bond-order (force field) gives Cd3Se2Te (Cc, monoclinic) a cell volume per atom of 30 Å³ per atom.
SOGGA predicts that Nb4NiPt3Si8 (I-42m) has a cell volume per atom of 14 Å³ per atom.
DFT-r2SCAN predicts that Ca5In (P-1, triclinic) has a cell volume per atom of 37 Å³ per atom.
PET-MAD-S 1.6 (machine-learned potential) gives MgCdZn3Te5 (Imm2, orthorhombic) a cell volume per atom of 31 Å³ per atom.
rVV10 predicts that Hf3TaS2Te6 (P2/m, monoclinic) has a cell volume per atom of 29 Å³ per atom.
DFT-PBEsol gives TiAl8 (I4/mmm, tetragonal) a cell volume per atom of 16 Å³ per atom.
DFT-PBEsol gives Fe2Pt2Pd5 (C2/m, monoclinic) a cell volume per atom of 14 Å³ per atom.
DFT-HSE06 predicts that Hf3ZrIr4Ni4 (Cm, monoclinic) has a cell volume per atom of 16 Å³ per atom.